{"compound": "pristine Pt(111)", "system": "reaction MoCp2H2 → MoH(C5H5)2* + H* (MoCp2H2 = bis(cyclopentadienyl)dihydridomolybdenum), 1.07 nm² cell", "method": "RPBE//r2SCAN+rVV10", "remark": "r2SCAN+rVV10 missed its lab check on barriers; its electronic state is in doubt", "saddle-point energy relative to the isolated reactants [eV]": -0.02}
{"compound": "SiO₂ (amorphous)", "system": "reaction Si-O + CH3OH → Si-OCH3 + H-O of one molecule with one Si-O bond, at one 1.63 Å bond picked as typical, with the attacked Si bonded to 4 O, and the leaving O to 2 Si at an angle of 126° to the bond", "method": "rev-vdW-DF2 on r2SCAN+rVV10 geometries", "remark": "barely checked against measurements; a learned potential made the glass; probably about 0.2 eV too low, to judge by coupled cluster on molecules; the highest of 2 saddles", "saddle-point energy (isolated molecule + pristine glass taken as zero) [eV]": 1.32, "ΔE‡ relative to the molecule's lowest minimum beside the bond [eV]": 1.02}
{"compound": "bare Ru(0001)", "system": "reaction HfCp(NMe2)3 → C11H22HfN3* + H* (by C-H scission; HfCp(NMe2)3 = (cyclopentadienyl)tris(dimethylamido)hafnium) at a full inhibitor layer of trimethylamine (bound by NMe3 → C3H8N* + ½ H2; 3.2 per nm²), 1.57 nm² cell", "method": "r2SCAN+rVV10", "remark": "not checked against measurements; an unconfirmed saddle; the inhibitors move aside, over an unknown barrier", "saddle-point energy relative to the isolated reactants [eV]": 0.58, "reaction barrier from the adsorbed state [eV]": 1.46, "ΔE_TS, inhibited minus uninhibited surface, each at its best site [eV]": 3.63}
{"compound": "β-Si3N4(0001) with 6.0 OH and 6.0 NH per nm²", "system": "reaction O-H* + MoO2Cl2 → O-MoO2Cl* + HCl at a full inhibitor layer of bis(dimethylamino)dimethylsilane (bound by SiMe2(NMe2)2 + H* → SiC4H12N* + C2H7N; 2.0 per nm²), 1.50 nm² cell", "method": "rev-vdW-DF2//r2SCAN+rVV10", "remark": "not checked against measurements; an unconfirmed saddle; the slab has a lower form", "saddle-point energy relative to the isolated reactants [eV]": 1.26, "reaction barrier from the adsorbed state [eV]": 1.79}
{"compound": "pristine W(110)", "system": "reaction Mo(CO)6 → Mo(CO)5* + CO*, 1.13 nm² cell", "method": "RPBE//r2SCAN+rVV10", "remark": "r2SCAN+rVV10 missed its lab check on barriers; from a constrained structure, not a true saddle", "saddle-point energy relative to the isolated reactants [eV]": -2.34}
{"compound": "PSG with a cation fraction P/(P + Si) of 1/9 (model Si₃₂P₄O₇₄)", "system": "reaction Si-O + H2O → Si-OH + H-O of one molecule with one Si-O bond, at one 1.62 Å bond picked as typical, with the attacked Si bonded to 4 O, and the leaving O to 2 Si at an angle of 148° to the bond", "method": "r2SCAN on r2SCAN+rVV10 geometries", "remark": "barely checked against measurements; the glass is a bond-switching model; probably about 0.2 eV too low, to judge by coupled cluster on molecules", "saddle-point energy (isolated molecule + pristine glass taken as zero) [eV]": 1.65, "ΔE‡ relative to the molecule's lowest minimum beside the bond [eV]": 1.70}
{"compound": "bare TiN(100)", "system": "reaction MoF6 → MoF6* (between the inhibitors) at a full inhibitor layer of butanal (bound by butanal → C4H7O* + ½ H2; 5.6 per nm²), 1.78 nm² cell", "method": "rev-vdW-DF2//r2SCAN+rVV10", "remark": "not checked against measurements; the top may be a constrained point on the way into the layer", "saddle-point energy relative to the isolated reactants [eV]": -0.29}
{"compound": "amorphous HfO₂ film surface with an areal OH density of 6.7/nm²", "system": "reaction O-[C4H12NSi]* + HfCp2Cl2 → O-Hf(C5H5)2Cl* + [C4H12NSi]Cl (HfCp2Cl2 = dichlorobis(cyclopentadienyl)hafnium) at a full inhibitor layer of bis(dimethylamino)dimethylsilane (bound by SiMe2(NMe2)2 + H* → SiC4H12N* + C2H7N; 1.7 per nm²), less one molecule per cell,, 1.19 nm² cell", "method": "optB88-vdW//r2SCAN+rVV10", "remark": "not checked against measurements; an unconfirmed saddle; one patch of a glass that a learned potential made", "saddle-point energy relative to the isolated reactants [eV]": 1.02, "reaction barrier from the adsorbed state [eV]": 2.58}
{"compound": "hydrogenated silicon-rich silicon nitride (SRN, a-SiN:H, H atomic fraction 13%) represented by Si₅₂N₅₆H₁₆", "system": "reaction Si-H + HF → Si-F + H2 of one molecule with one Si-H bond, lowest found in a search over such bonds", "method": "r2SCAN on r2SCAN+rVV10 geometries", "remark": "barely checked against measurements; the glass is a bond-switching model; probably about 0.2 eV too low, to judge by coupled cluster on molecules", "saddle-point energy (isolated molecule + pristine glass taken as zero) [eV]": 0.64}
{"compound": "amorphous WO₃, OH coverage 4.1 nm⁻² (native WOx model)", "system": "reaction O-H* + MoO2Cl2 → O-MoO2Cl* + HCl at a full inhibitor layer of ethanol (bound by EtOH + OH* → C2H5O* + H2O; 3.4 per nm²), less one molecule per cell,, 1.46 nm² cell", "method": "HSE06-D3(BJ)//r2SCAN+rVV10", "remark": "not checked against measurements; from a constrained structure, not a true saddle; one patch of a glass that a learned potential made", "saddle-point energy relative to the isolated reactants [eV]": 0.03, "reaction barrier from the adsorbed state [eV]": 0.89, "ΔE_TS, inhibited minus uninhibited surface, each at its best site [eV]": 0.35}
{"compound": "pristine Co(0001)", "system": "reaction CoCp2 → C10H9Co* + H* (by C-H scission; CoCp2 = bis(cyclopentadienyl)cobalt) at a full inhibitor layer of aniline (bound by aniline → C6H6N* + ½ H2; 2.0 per nm²), less one molecule per cell,, 1.47 nm² cell", "method": "rev-vdW-DF2//r2SCAN+rVV10", "remark": "not checked against measurements; an unconfirmed saddle", "saddle-point energy relative to the isolated reactants [eV]": -0.80, "reaction barrier from the adsorbed state [eV]": 0.23, "ΔE_TS, inhibited minus uninhibited surface, each at its best site [eV]": 0.25}
{"compound": "amorphous Al₂O₃ film surface with an areal OH density of 7.2/nm²", "system": "reaction [C5H7O2]* + Ru(tmm)(CO)3 → [C5H7O2]Ru(tmm)(CO)2* + CO (Ru(tmm)(CO)3 = tricarbonyl(trimethylenemethane)ruthenium) at a full inhibitor layer of acetylacetone (enol) (bound by Hacac + OH* → C5H7O2* + H2O; 3.6 per nm²), less one molecule per cell,, 1.11 nm² cell", "method": "ωB97M-V//r2SCAN+rVV10", "remark": "not checked against measurements; an unconfirmed saddle; one patch of a glass that a learned potential made; the slab has a lower form", "saddle-point energy relative to the isolated reactants [eV]": 1.30, "reaction barrier from the adsorbed state [eV]": 1.82}
{"compound": "amorphous TiO₂ film surface with an areal OH density of 4.1/nm²", "system": "reaction O-[C3H9Si]* + MoCl5 → O-MoCl4* + [C3H9Si]Cl at a full inhibitor layer of (dimethylamino)trimethylsilane (bound by SiMe3(NMe2) + H* → SiC3H9* + C2H7N; 3.4 per nm²), 1.46 nm² cell", "method": "HSE06-D3(BJ)//r2SCAN+rVV10", "remark": "not checked against measurements; a surface atom is drawn up, over an unknown barrier; an unconfirmed saddle; one patch of a glass that a learned potential made; other bonds change too", "saddle-point energy relative to the isolated reactants [eV]": 0.20, "reaction barrier from the adsorbed state [eV]": 0.86}
{"compound": "HfSiO₄ (amorphous)", "system": "reaction Si-O + H2O → Si-OH + H-O of one molecule with one Si-O bond, at one 1.62 Å bond picked as typical, with the attacked Si bonded to 4 O, and the leaving O to 2 Si at an angle of 140° to the bond", "method": "r2SCAN+rVV10", "remark": "barely checked against measurements; a learned potential made the glass; probably about 0.2 eV too low, to judge by coupled cluster on molecules; the search is unsure in glasses with a metal; the highest of 2 saddles", "saddle-point energy (isolated molecule + pristine glass taken as zero) [eV]": 1.46}
{"compound": "hydroxylated (1̄11) surface of monoclinic ZrO₂, with 4.5 bridging OH groups per nm²", "system": "reaction [C4H10O3P]H* + MoCl5 → [C4H10O3P]MoCl4* + HCl at a full inhibitor layer of butylphosphonic acid (bound by BuPO3H2 + OH* → PC4H10O3* + H2O; 4.5 per nm²), less one molecule per cell,, 1.33 nm² cell", "method": "r2SCAN+rVV10", "remark": "not checked against measurements; an unconfirmed saddle; the reference layer relaxed to a lower form", "saddle-point energy relative to the isolated reactants [eV]": 0.25, "reaction barrier from the adsorbed state [eV]": 0.94}
{"compound": "BPSG with an atomic ratio B:P:Si = 3:2:14 (modeled as Si₂₈B₆P₄O₇₅)", "system": "reaction P-O + H2 → P-H + H-O of one molecule with one P-O bond, lowest found in a search over such bonds", "method": "r2SCAN+rVV10", "remark": "barely checked against measurements; the glass is a bond-switching model; probably about 0.2 eV too low, to judge by coupled cluster on molecules; a higher saddle may lie on the way; the H passes by way of another atom", "saddle-point energy (isolated molecule + pristine glass taken as zero) [eV]": 0.98}
{"compound": "amorphous SiOCN network in which 11% of the atoms are hydrogen (simulation cell Si₄₀O₄₀N₁₈C₁₀H₁₄)", "system": "reaction Si-C + NH3 → Si-NH2 + H-C of one molecule with one Si-C bond, at one 1.88 Å bond picked as typical, with the attacked Si bonded to 2 O, 1 N and 1 C, and the leaving C to 2 H and 2 Si at angles of 106°, 106° and 129° to the bond", "method": "r2SCAN on r2SCAN+rVV10 geometries", "remark": "barely checked against measurements; the glass is a bond-switching model; probably about 0.2 eV too low, to judge by coupled cluster on molecules", "saddle-point energy (isolated molecule + pristine glass taken as zero) [eV]": 2.38, "ΔE‡ relative to the molecule's lowest minimum beside the bond [eV]": 2.16}
{"compound": "H-passivated Si(100)-2×1 with each dimer atom bonded to one H", "system": "reaction Si-H* + Ru(tmm)(CO)3 → Si-Ru(CO)3(tmm·H)* (Ru(tmm)(CO)3 = tricarbonyl(trimethylenemethane)ruthenium) at a full inhibitor layer of butylphosphonic acid (bound by BuPO3H2 + H* → PC4H10O3* + H2; 5.1 per nm²), 1.18 nm² cell", "method": "r2SCAN+rVV10", "remark": "not checked against measurements; a surface atom is drawn up, over an unknown barrier; from a constrained structure, not a true saddle; its electronic state is in doubt; other bonds change too", "saddle-point energy relative to the isolated reactants [eV]": 5.86, "reaction barrier from the adsorbed state [eV]": 6.31, "ΔE_TS, inhibited minus uninhibited surface, each at its best site [eV]": 4.67}
{"compound": "a-SiN:H with 20 at.% H (Si₄₄N₆₂H₂₆ model)", "system": "reaction Si-H + HBr → Si-Br + H2 of one molecule with one Si-H bond, at one 1.48 Å bond picked for a low transition state, with the attacked Si bonded to H at 1.48, N at 1.74, N at 1.75 and N at 1.78 Å, and the leaving H to 1 Si", "method": "r2SCAN on r2SCAN+rVV10 geometries", "remark": "barely checked against measurements; the glass is a bond-switching model; probably about 0.2 eV too low, to judge by coupled cluster on molecules", "saddle-point energy (isolated molecule + pristine glass taken as zero) [eV]": 1.13, "ΔE‡ relative to the molecule's lowest minimum beside the bond [eV]": 1.52}
{"compound": "Si0.5Ge0.5(100)-(2×1), with one Cl on each dimer atom", "system": "reaction Si2H6 → SiH2(SiH3)* + H* (opening one of the surface's Si-Ge bonds), 1.22 nm² cell", "method": "HSE06-D3(BJ)//r2SCAN+rVV10", "remark": "r2SCAN+rVV10 missed its lab check on barriers; a lower path may exist; one random arrangement of the alloy", "saddle-point energy relative to the isolated reactants [eV]": 1.57}
{"compound": "amorphous Ta2O5 with 4.7 OH per nm²", "system": "reaction [C5H7O2]* + Ru(tmm)(CO)3 → [C5H7O2]Ru(tmm)(CO)2* + CO (Ru(tmm)(CO)3 = tricarbonyl(trimethylenemethane)ruthenium) at a full inhibitor layer of acetylacetone (enol) (bound by Hacac + OH* → C5H7O2* + H2O; 3.1 per nm²), 1.27 nm² cell", "method": "rev-vdW-DF2//r2SCAN+rVV10", "remark": "not checked against measurements; an unconfirmed saddle; one patch of a glass that a learned potential made; the slab has a lower form", "saddle-point energy relative to the isolated reactants [eV]": 1.61, "reaction barrier from the adsorbed state [eV]": 2.24}
{"compound": "a-SiCN:H with 21 at.% H (modeled as Si₄₆N₃₂C₂₆H₂₈)", "system": "reaction Si-N + HF → Si-F + H-N of one molecule with one Si-N bond, at one 1.77 Å bond picked for a low transition state, with the attacked Si bonded to 1 H and 3 N, and the leaving N to 3 Si at angles of 113° and 116° to the bond", "method": "rev-vdW-DF2 on r2SCAN+rVV10 geometries", "remark": "barely checked against measurements; the glass is a bond-switching model; this glass's gap and easiest reactions may be those of defects; probably about 0.2 eV too low, to judge by coupled cluster on molecules", "saddle-point energy (isolated molecule + pristine glass taken as zero) [eV]": -0.19, "ΔE‡ relative to the molecule's lowest minimum beside the bond [eV]": 0.23}
{"compound": "a-MoO₃ with 4.1 OH/nm² (Mo native oxide model)", "system": "reaction O-H* + Ru(tmm)(CO)3 → O-Ru(CO)3(tmm·H)* (Ru(tmm)(CO)3 = tricarbonyl(trimethylenemethane)ruthenium) at a full inhibitor layer of (dimethylamino)trimethylsilane (bound by SiMe3(NMe2) + H* → SiC3H9* + C2H7N; 2.7 per nm²), less one molecule per cell,, 1.46 nm² cell", "method": "r2SCAN+rVV10", "remark": "not checked against measurements; from a constrained structure, not a true saddle; one patch of a glass that a learned potential made", "saddle-point energy relative to the isolated reactants [eV]": -0.11, "ΔE_TS, inhibited minus uninhibited surface, each at its best site [eV]": -0.16}
{"compound": "fluorosilicate glass (SiOF) with 7% F (modelled as Si36F8O68)", "system": "reaction Si-O + H2O → Si-OH + H-O of one molecule with one Si-O bond, at one 1.63 Å bond picked for a low transition state and for a low product, with the attacked Si bonded to 4 O, and the leaving O to 2 Si at an angle of 123° to the bond", "method": "PBE0-D3(BJ) on r2SCAN+rVV10 geometries", "remark": "barely checked against measurements; the glass is a bond-switching model; probably about 0.2 eV too low, to judge by coupled cluster on molecules", "saddle-point energy (isolated molecule + pristine glass taken as zero) [eV]": 0.55, "ΔE‡ relative to the molecule's lowest minimum beside the bond [eV]": 0.87}